We ran PBEsol+DMFT on Ni2Pt (P-3m1, trigonal) (constrained to the Ir2Pt lattice) and found that its largest lasting moment of a d shell in the paramagnet is 0.643 μB, its largest instantaneous moment of a d shell is 1.067 μB and its mass enhancement of the quasiparticles is 3.542.
When Zr2CoSi3 (P63/mmc, hexagonal) is calculated with PBEsol+DMFT, the largest lasting moment of a d shell in the paramagnet is 0.100 μB, the largest instantaneous moment of a d shell is 1.368 μB and the mass enhancement of the quasiparticles is 1.096.
We ran PBEsol+DMFT on Cr7Pb (I4/mmm, tetragonal) (constrained to the Cr7Ga lattice) and found that its largest lasting moment of a d shell in the paramagnet is 0.273 μB, its largest instantaneous moment of a d shell is 1.980 μB and its mass enhancement of the quasiparticles is 1.329.
We ran PBEsol+DMFT on MnNi2Al3 (P4/mmm) (remark: not the ground state) and found that its largest lasting moment of a d shell in the paramagnet is 2.148 μB and its largest instantaneous moment of a d shell is 2.691 μB.
We ran PBEsol+DMFT on NbMoCo10 (P312, trigonal) (under 1.5 GPa) and found that its largest lasting moment of a d shell in the paramagnet is 0.475 μB, its largest instantaneous moment of a d shell is 1.774 μB and its mass enhancement of the quasiparticles is 1.703.
We ran PBEsol+DMFT on MoWTl2O8 (Pmmm) and found that its largest lasting moment of a d shell in the paramagnet is 0.403 μB, its largest instantaneous moment of a d shell is 1.635 μB and its mass enhancement of the quasiparticles is 1.244.
We ran PBEsol+DMFT on VSn2PtSe8 (P3m1, trigonal) (uniaxially strained by -0.8% along [0001]) and found that its largest lasting moment of a d shell in the paramagnet is 1.671 μB, its largest instantaneous moment of a d shell is 2.260 μB and its mass enhancement of the quasiparticles is 2.797.
We ran PBEsol+DMFT on TiMo5 (P-3m1, trigonal) and found that its largest lasting moment of a d shell in the paramagnet is 0.088 μB, its largest instantaneous moment of a d shell is 1.760 μB and its mass enhancement of the quasiparticles is 1.102.
When Sr2ZrNbO6 (I4/m, tetragonal) is calculated with PBEsol+DMFT, the largest lasting moment of a d shell in the paramagnet is 0.343 μB, the largest instantaneous moment of a d shell is 1.470 μB and the mass enhancement of the quasiparticles is 1.339.
We ran PBEsol+DMFT on WIrNi4 (F-43m) (-1.5% biaxial strain in the (001) plane) and found that its largest lasting moment of a d shell in the paramagnet is 0.137 μB, its largest instantaneous moment of a d shell is 1.038 μB and its mass enhancement of the quasiparticles is 1.509.
We ran PBEsol+DMFT on Ru6CoAu (Pm-3, cubic) and found that its largest lasting moment of a d shell in the paramagnet is 0.748 μB, its largest instantaneous moment of a d shell is 1.657 μB and its mass enhancement of the quasiparticles is 1.542.
When Ru2Ni3Al3Si2 (Amm2, orthorhombic) is calculated with PBEsol+DMFT, the largest lasting moment of a d shell in the paramagnet is 0.026 μB, the largest instantaneous moment of a d shell is 1.372 μB and the mass enhancement of the quasiparticles is 1.123.
We ran PBEsol+DMFT on Mn6CO2 (P-31m, trigonal) (under 10 GPa) and found that its largest lasting moment of a d shell in the paramagnet is 2.457 μB and its largest instantaneous moment of a d shell is 2.986 μB.
When Cr5Fe3 (Cmmm) is calculated with PBEsol+DMFT, the largest lasting moment of a d shell in the paramagnet is 1.188 μB, the largest instantaneous moment of a d shell is 2.081 μB and the mass enhancement of the quasiparticles is 2.245.
We ran PBEsol+DMFT on PdNi5Te6Se2 (R3m, rhombohedral) (biaxially strained by -1% in the (0001) plane) and found that its largest lasting moment of a d shell in the paramagnet is 0.124 μB, its largest instantaneous moment of a d shell is 1.038 μB and its mass enhancement of the quasiparticles is 1.238.
When HfRuSi (P-62m) is calculated with PBEsol+DMFT, the largest lasting moment of a d shell in the paramagnet is 0.057 μB, the largest instantaneous moment of a d shell is 1.472 μB and the mass enhancement of the quasiparticles is 1.072.
When LiRu3C (Pm-3m, cubic) (constrained to the LiFe3C lattice) is calculated with PBEsol+DMFT, the largest lasting moment of a d shell in the paramagnet is 0.192 μB, the largest instantaneous moment of a d shell is 1.502 μB and the mass enhancement of the quasiparticles is 1.292.
We ran PBEsol+DMFT on LuVN2 (P63/mmc, hexagonal) and found that its largest lasting moment of a d shell in the paramagnet is 0.047 μB and its largest instantaneous moment of a d shell is 1.707 μB.
When Fe2RuAl3 (P4/mmm, tetragonal) is calculated with PBEsol+DMFT, the largest lasting moment of a d shell in the paramagnet is 1.065 μB, the largest instantaneous moment of a d shell is 1.930 μB and the mass enhancement of the quasiparticles is 2.414.
We ran PBEsol+DMFT on Sr2CuO2Cl2 (I4/mmm, tetragonal) (uniaxially strained by +1% along [110]) and found that its largest lasting moment of a d shell in the paramagnet is 0.819 μB and its largest instantaneous moment of a d shell is 0.925 μB.
When LaRhH6 (R-3m, rhombohedral) is calculated with PBEsol+DMFT, the largest lasting moment of a d shell in the paramagnet is 0.026 μB and the largest instantaneous moment of a d shell is 1.094 μB.
We ran PBEsol+DMFT on delta-Al3Ni2 (+4.5% shear, axes [1-100] and [11-20]) and found that its largest lasting moment of a d shell in the paramagnet is 0.025 μB, its largest instantaneous moment of a d shell is 0.937 μB and its mass enhancement of the quasiparticles is 1.101.
We ran PBEsol+DMFT on Mg2Ni3As (R-3m, rhombohedral) and found that its largest lasting moment of a d shell in the paramagnet is 0.052 μB, its largest instantaneous moment of a d shell is 0.935 μB and its mass enhancement of the quasiparticles is 1.226.
We ran PBEsol+DMFT on Ta2Ir5Rh (Amm2, orthorhombic) and found that its largest lasting moment of a d shell in the paramagnet is 0.053 μB, its largest instantaneous moment of a d shell is 1.258 μB and its mass enhancement of the quasiparticles is 1.019.
We ran PBEsol+DMFT on Mn2CoS2O4 (Cm, monoclinic) (+1.6% strain along [010], no Poisson relaxation) and found that its largest lasting moment of a d shell in the paramagnet is 3.057 μB and its largest instantaneous moment of a d shell is 3.268 μB.
We ran PBEsol+DMFT on Mn4Fe2GaSn (Pmmm) and found that its largest lasting moment of a d shell in the paramagnet is 2.562 μB and its largest instantaneous moment of a d shell is 2.987 μB.
We ran PBEsol+DMFT on CdMnO3 (I4/mcm, tetragonal) (remark: not the ground state) and found that its largest lasting moment of a d shell in the paramagnet is 2.924 μB and its largest instantaneous moment of a d shell is 3.130 μB.
When ZrV2Se4 (Cm, monoclinic) is calculated with PBEsol+DMFT, the largest lasting moment of a d shell in the paramagnet is 2.883 μB and the largest instantaneous moment of a d shell is 3.059 μB.
When CrCo7 (P4/mmm, tetragonal) is calculated with PBEsol+DMFT, the largest lasting moment of a d shell in the paramagnet is 0.894 μB, the largest instantaneous moment of a d shell is 2.109 μB and the mass enhancement of the quasiparticles is 1.885.
When RuCu (Pm-3m, cubic) is calculated with PBEsol+DMFT, the largest lasting moment of a d shell in the paramagnet is 0.371 μB, the largest instantaneous moment of a d shell is 1.618 μB and the mass enhancement of the quasiparticles is 1.360.
When Ca3HfMoO7 (I4mm, tetragonal) is calculated with PBEsol+DMFT, the largest lasting moment of a d shell in the paramagnet is 1.000 μB, the largest instantaneous moment of a d shell is 1.893 μB and the mass enhancement of the quasiparticles is 2.127.
When Co (P4132, cubic) (biaxially strained by -1.2% in the (001) plane) is calculated with PBEsol+DMFT, the largest lasting moment of a d shell in the paramagnet is 0.791 μB, the largest instantaneous moment of a d shell is 1.623 μB and the mass enhancement of the quasiparticles is 2.107.